TaNiGa, (110) thin film, ca. 12 Å thick, outermost gallium exchanged for aluminum | HISS+SOC | calculated band gap 0.00 eV